Relaxed structures from a DFT study of these cases, among others:
- a bilayer of GaSe-type GaInS2 (S-In-Ga-S from the bottom) on HfSe2 in AbC AccA stacking; sites lettered from the bottom, anions in capitals, strained to a common lattice
- a bilayer of GaSe-type GaInS2 (S-In-Ga-S from the bottom) on HfSe2 in AbC BaaB stacking; sites lettered from the bottom, anions in capitals, strained to a common lattice
- a bilayer of GaSe-type GaInS2 (S-In-Ga-S from the bottom) on HfSe2 midway between AbC AccA and AbC BaaB stacking; sites lettered from the bottom, anions in capitals, strained to a common lattice
- a bilayer of GaSe-type GaInS2 (S-In-Ga-S from the bottom) on HfSe2 in AbC CbbC stacking; sites lettered from the bottom, anions in capitals, strained to a common lattice
- a bilayer of GaSe-type GaInS2 (S-In-Ga-S from the bottom) on HfSe2 sliding from AbC AccA to AbC BaaB stacking; sites lettered from the bottom, anions in capitals, strained to a common lattice
- a bilayer of GaSe-type GaInS2 (S-In-Ga-S from the bottom) on HfSe2 with its upper layer shifted 1/6 of the cell's long diagonal from AbC CbbC stacking; sites lettered from the bottom, anions in capitals, strained to a common lattice
- a bilayer of GaSe-type GaInS2 (S-In-Ga-S from the bottom) on HfSe2 with its upper layer shifted 5/12 of the cell's long diagonal from AbC CbbC stacking; sites lettered from the bottom, anions in capitals, strained to a common lattice
- a bilayer of GaSe-type GaInS2 (S-In-Ga-S from the bottom) on HfSe2 with its upper layer shifted 7/12 of the cell's long diagonal from AbC CbbC stacking; sites lettered from the bottom, anions in capitals, strained to a common lattice

They can include metastable forms, forms that only their symmetry keeps from distorting, and reference structures, such as a clean host or a free molecule. Many lattices were held, and may come from another functional.

A free-standing sheet (1 Ga, 1 Hf, 1 In, 2 S and 2 Se atoms), relaxed in r2SCAN+rVV10:
7
Lattice="3.2287 -1.8641 0 3.2287 1.8641 0 0 0 26" pbc="T T F"
Se 0 0 7.124
Hf 2.152 0 8.692
Se 4.305 0 10.259
S 4.305 0 13.977
In 2.152 0 15.232
Ga 2.152 0 17.852
S 4.305 0 18.866

A free-standing sheet (1 Ga, 1 Hf, 1 In, 2 S and 2 Se atoms), relaxed in r2SCAN+rVV10 with the layers' lateral shift held:
7
Lattice="3.2287 -1.8641 0 3.2287 1.8641 0 0 0 26" pbc="T T F"
Se 0.001 0 7.265
Hf 2.154 0 8.832
Se 4.302 0 10.399
S 5.402 0 13.852
In 3.246 0 15.106
Ga 3.209 0 17.726
S 5.362 0 18.74

A free-standing sheet (1 Ga, 1 Hf, 1 In, 2 S and 2 Se atoms), relaxed in r2SCAN+rVV10:
7
Lattice="3.2287 -1.8641 0 3.2287 1.8641 0 0 0 26" pbc="T T F"
Se 0 0 7.424
Hf 2.152 0 8.992
Se 4.305 0 10.559
S 0 0 13.665
In 4.305 0 14.919
Ga 4.305 0 17.539
S 0 0 18.553

A free-standing sheet (1 Ga, 1 Hf, 1 In, 2 S and 2 Se atoms), relaxed in r2SCAN+rVV10 with the layers' lateral shift held:
7
Lattice="3.2287 -1.8641 0 3.2287 1.8641 0 0 0 26" pbc="T T F"
Se 6.456 0 7.398
Hf 2.152 0 8.966
Se 4.307 0 10.533
S 0.528 0 13.703
In 4.834 0 14.956
Ga 4.852 0 17.576
S 0.547 0 18.59

A free-standing sheet (1 Ga, 1 Hf, 1 In, 2 S and 2 Se atoms), relaxed in r2SCAN+rVV10 with the layers' lateral shift held:
7
Lattice="3.2287 -1.8641 0 3.2287 1.8641 0 0 0 26" pbc="T T F"
Se 0 0 7.364
Hf 2.152 0 8.932
Se 4.306 0 10.499
S 1.073 0 13.734
In 5.377 0 14.988
Ga 5.385 0 17.608
S 1.08 0 18.622

A free-standing sheet (1 Ga, 1 Hf, 1 In, 2 S and 2 Se atoms), relaxed in r2SCAN+rVV10 with the layers' lateral shift held:
7
Lattice="3.2287 -1.8641 0 3.2287 1.8641 0 0 0 26" pbc="T T F"
Se 0 0 7.374
Hf 2.153 0 8.941
Se 4.304 0 10.509
S 1.618 0 13.721
In 5.921 0 14.975
Ga 5.916 0 17.594
S 1.611 0 18.609

A free-standing sheet (1 Ga, 1 Hf, 1 In, 2 S and 2 Se atoms), relaxed in r2SCAN+rVV10:
7
Lattice="3.2287 -1.8641 0 3.2287 1.8641 0 0 0 26" pbc="T T F"
Se 0 0 7.387
Hf 2.152 0 8.954
Se 4.305 0 10.522
S 2.152 0 13.693
In 0 0 14.947
Ga 0 0 17.566
S 2.152 0 18.581

A free-standing sheet (1 Ga, 1 Hf, 1 In, 2 S and 2 Se atoms), relaxed in r2SCAN+rVV10 with the layers' lateral shift held:
7
Lattice="3.2287 -1.8641 0 3.2287 1.8641 0 0 0 26" pbc="T T F"
Se 6.456 0 7.253
Hf 2.151 0 8.821
Se 4.308 0 10.388
S 3.215 0 13.86
In 1.066 0 15.115
Ga 1.088 0 17.734
S 3.241 0 18.749

A free-standing sheet (1 Ga, 1 Hf, 1 In, 2 S and 2 Se atoms), relaxed in rev-vdW-DF2:
7
Lattice="3.2338 -1.867 0 3.2338 1.867 0 0 0 26" pbc="T T F"
Se 0 0 7.137
Hf 2.156 0 8.719
Se 4.312 0 10.3
S 4.312 0 13.913
In 2.156 0 15.195
Ga 2.156 0 17.829
S 4.312 0 18.869

A free-standing sheet (1 Ga, 1 Hf, 1 In, 2 S and 2 Se atoms), relaxed in rev-vdW-DF2 with the layers' lateral shift held:
7
Lattice="3.2338 -1.867 0 3.2338 1.867 0 0 0 26" pbc="T T F"
Se 0.001 0 7.264
Hf 2.159 0 8.846
Se 4.308 0 10.428
S 5.409 0 13.797
In 3.249 0 15.079
Ga 3.216 0 17.714
S 5.373 0 18.753

A free-standing sheet (1 Ga, 1 Hf, 1 In, 2 S and 2 Se atoms), relaxed in rev-vdW-DF2:
7
Lattice="3.2338 -1.867 0 3.2338 1.867 0 0 0 26" pbc="T T F"
Se 0 0 7.42
Hf 2.156 0 9.003
Se 4.312 0 10.585
S 0 0 13.612
In 4.312 0 14.894
Ga 4.312 0 17.528
S 0 0 18.568

A free-standing sheet (1 Ga, 1 Hf, 1 In, 2 S and 2 Se atoms), relaxed in rev-vdW-DF2 with the layers' lateral shift held:
7
Lattice="3.2338 -1.867 0 3.2338 1.867 0 0 0 26" pbc="T T F"
Se 6.467 0 7.397
Hf 2.155 0 8.98
Se 4.313 0 10.562
S 0.528 0 13.647
In 4.841 0 14.929
Ga 4.86 0 17.563
S 0.549 0 18.603

A free-standing sheet (1 Ga, 1 Hf, 1 In, 2 S and 2 Se atoms), relaxed in rev-vdW-DF2 with the layers' lateral shift held:
7
Lattice="3.2338 -1.867 0 3.2338 1.867 0 0 0 26" pbc="T T F"
Se 0 0 7.364
Hf 2.156 0 8.946
Se 4.312 0 10.529
S 1.073 0 13.678
In 5.384 0 14.96
Ga 5.395 0 17.594
S 1.083 0 18.634

A free-standing sheet (1 Ga, 1 Hf, 1 In, 2 S and 2 Se atoms), relaxed in rev-vdW-DF2 with the layers' lateral shift held:
7
Lattice="3.2338 -1.867 0 3.2338 1.867 0 0 0 26" pbc="T T F"
Se 0 0 7.371
Hf 2.157 0 8.953
Se 4.311 0 10.536
S 1.62 0 13.667
In 5.93 0 14.949
Ga 5.926 0 17.583
S 1.614 0 18.623

A free-standing sheet (1 Ga, 1 Hf, 1 In, 2 S and 2 Se atoms), relaxed in rev-vdW-DF2:
7
Lattice="3.2338 -1.867 0 3.2338 1.867 0 0 0 26" pbc="T T F"
Se 0 0 7.389
Hf 2.156 0 8.97
Se 4.312 0 10.554
S 2.156 0 13.635
In 0 0 14.917
Ga 0 0 17.551
S 2.156 0 18.591

A free-standing sheet (1 Ga, 1 Hf, 1 In, 2 S and 2 Se atoms), relaxed in rev-vdW-DF2 with the layers' lateral shift held:
7
Lattice="3.2338 -1.867 0 3.2338 1.867 0 0 0 26" pbc="T T F"
Se 6.467 0 7.254
Hf 2.153 0 8.836
Se 4.315 0 10.418
S 3.219 0 13.804
In 1.067 0 15.086
Ga 1.091 0 17.721
S 3.247 0 18.761

A free-standing sheet (1 Ga, 1 Hf, 1 In, 2 S and 2 Se atoms), relaxed in optB86b-vdW:
7
Lattice="3.2269 -1.8631 0 3.2269 1.8631 0 0 0 26" pbc="T T F"
Se 0 0 7.133
Hf 2.151 0 8.719
Se 4.303 0 10.303
S 4.303 0 13.915
In 2.151 0 15.201
Ga 2.151 0 17.83
S 4.303 0 18.872

A free-standing sheet (1 Ga, 1 Hf, 1 In, 2 S and 2 Se atoms), relaxed in optB86b-vdW with the layers' lateral shift held:
7
Lattice="3.2269 -1.8631 0 3.2269 1.8631 0 0 0 26" pbc="T T F"
Se 0.001 0 7.261
Hf 2.154 0 8.847
Se 4.299 0 10.432
S 5.398 0 13.799
In 3.243 0 15.085
Ga 3.209 0 17.714
S 5.361 0 18.756

A free-standing sheet (1 Ga, 1 Hf, 1 In, 2 S and 2 Se atoms), relaxed in optB86b-vdW:
7
Lattice="3.2269 -1.8631 0 3.2269 1.8631 0 0 0 26" pbc="T T F"
Se 0 0 7.414
Hf 2.151 0 9
Se 4.303 0 10.586
S 0 0 13.617
In 4.303 0 14.902
Ga 4.303 0 17.532
S 0 0 18.573

A free-standing sheet (1 Ga, 1 Hf, 1 In, 2 S and 2 Se atoms), relaxed in optB86b-vdW with the layers' lateral shift held:
7
Lattice="3.2269 -1.8631 0 3.2269 1.8631 0 0 0 26" pbc="T T F"
Se 6.453 0 7.391
Hf 2.151 0 8.976
Se 4.304 0 10.562
S 0.527 0 13.653
In 4.831 0 14.938
Ga 4.85 0 17.567
S 0.548 0 18.609

A free-standing sheet (1 Ga, 1 Hf, 1 In, 2 S and 2 Se atoms), relaxed in optB86b-vdW with the layers' lateral shift held:
7
Lattice="3.2269 -1.8631 0 3.2269 1.8631 0 0 0 26" pbc="T T F"
Se 0 0 7.358
Hf 2.151 0 8.944
Se 4.303 0 10.529
S 1.071 0 13.682
In 5.373 0 14.968
Ga 5.383 0 17.598
S 1.081 0 18.639

A free-standing sheet (1 Ga, 1 Hf, 1 In, 2 S and 2 Se atoms), relaxed in optB86b-vdW with the layers' lateral shift held:
7
Lattice="3.2269 -1.8631 0 3.2269 1.8631 0 0 0 26" pbc="T T F"
Se 0.001 0 7.366
Hf 2.152 0 8.951
Se 4.301 0 10.538
S 1.618 0 13.671
In 5.918 0 14.956
Ga 5.913 0 17.586
S 1.61 0 18.628

A free-standing sheet (1 Ga, 1 Hf, 1 In, 2 S and 2 Se atoms), relaxed in optB86b-vdW:
7
Lattice="3.2269 -1.8631 0 3.2269 1.8631 0 0 0 26" pbc="T T F"
Se 0 0 7.383
Hf 2.151 0 8.967
Se 4.303 0 10.554
S 2.151 0 13.641
In 0 0 14.926
Ga 0 0 17.556
S 2.151 0 18.597

A free-standing sheet (1 Ga, 1 Hf, 1 In, 2 S and 2 Se atoms), relaxed in optB86b-vdW with the layers' lateral shift held:
7
Lattice="3.2269 -1.8631 0 3.2269 1.8631 0 0 0 26" pbc="T T F"
Se 6.453 0 7.251
Hf 2.149 0 8.836
Se 4.306 0 10.421
S 3.211 0 13.807
In 1.064 0 15.092
Ga 1.089 0 17.722
S 3.24 0 18.764

A free-standing sheet (1 Ga, 1 Hf, 1 In, 2 S and 2 Se atoms), relaxed in LDA:
7
Lattice="3.1758 -1.8335 0 3.1758 1.8335 0 0 0 26" pbc="T T F"
Se 0 0 7.237
Hf 2.117 0 8.807
Se 4.234 0 10.376
S 4.234 0 13.904
In 2.117 0 15.174
Ga 2.117 0 17.756
S 4.234 0 18.781

A free-standing sheet (1 Ga, 1 Hf, 1 In, 2 S and 2 Se atoms), relaxed in LDA with the layers' lateral shift held:
7
Lattice="3.1758 -1.8335 0 3.1758 1.8335 0 0 0 26" pbc="T T F"
Se 0.001 0 7.377
Hf 2.118 0 8.947
Se 4.232 0 10.517
S 5.307 0 13.778
In 3.187 0 15.049
Ga 3.163 0 17.632
S 5.28 0 18.656

A free-standing sheet (1 Ga, 1 Hf, 1 In, 2 S and 2 Se atoms), relaxed in LDA:
7
Lattice="3.1758 -1.8335 0 3.1758 1.8335 0 0 0 26" pbc="T T F"
Se 0 0 7.554
Hf 2.117 0 9.124
Se 4.234 0 10.696
S 0 0 13.579
In 4.234 0 14.852
Ga 4.234 0 17.434
S 0 0 18.458

A free-standing sheet (1 Ga, 1 Hf, 1 In, 2 S and 2 Se atoms), relaxed in LDA with the layers' lateral shift held:
7
Lattice="3.1758 -1.8335 0 3.1758 1.8335 0 0 0 26" pbc="T T F"
Se 6.351 0 7.527
Hf 2.117 0 9.097
Se 4.236 0 10.669
S 0.518 0 13.617
In 4.753 0 14.889
Ga 4.775 0 17.471
S 0.54 0 18.496

A free-standing sheet (1 Ga, 1 Hf, 1 In, 2 S and 2 Se atoms), relaxed in LDA with the layers' lateral shift held:
7
Lattice="3.1758 -1.8335 0 3.1758 1.8335 0 0 0 26" pbc="T T F"
Se 0 0 7.487
Hf 2.117 0 9.056
Se 4.235 0 10.628
S 1.052 0 13.653
In 5.286 0 14.925
Ga 5.299 0 17.507
S 1.065 0 18.532

A free-standing sheet (1 Ga, 1 Hf, 1 In, 2 S and 2 Se atoms), relaxed in LDA with the layers' lateral shift held:
7
Lattice="3.1758 -1.8335 0 3.1758 1.8335 0 0 0 26" pbc="T T F"
Se 0 0 7.49
Hf 2.118 0 9.059
Se 4.234 0 10.632
S 1.589 0 13.645
In 5.822 0 14.916
Ga 5.822 0 17.499
S 1.588 0 18.523

A free-standing sheet (1 Ga, 1 Hf, 1 In, 2 S and 2 Se atoms), relaxed in LDA:
7
Lattice="3.1758 -1.8335 0 3.1758 1.8335 0 0 0 26" pbc="T T F"
Se 0 0 7.506
Hf 2.117 0 9.074
Se 4.234 0 10.648
S 2.117 0 13.617
In 0 0 14.888
Ga 0 0 17.47
S 2.117 0 18.494

A free-standing sheet (1 Ga, 1 Hf, 1 In, 2 S and 2 Se atoms), relaxed in LDA with the layers' lateral shift held:
7
Lattice="3.1758 -1.8335 0 3.1758 1.8335 0 0 0 26" pbc="T T F"
Se 6.351 0 7.361
Hf 2.117 0 8.93
Se 4.236 0 10.5
S 3.167 0 13.791
In 1.052 0 15.062
Ga 1.066 0 17.644
S 3.184 0 18.668

A free-standing sheet (1 Ga, 1 Hf, 1 In, 2 S and 2 Se atoms), relaxed in r2SCAN+rVV10 with the layers' lateral shift held:
7
Lattice="3.2287 -1.8641 0 3.2287 1.8641 0 0 0 26" pbc="T T F"
Se 3.229 1.862 7.317
Hf 2.152 -0.002 8.885
Se 4.305 0.003 10.452
S 1.071 0.45 13.781
In 5.376 0.454 15.036
Ga 5.387 0.48 17.655
S 1.081 0.48 18.669
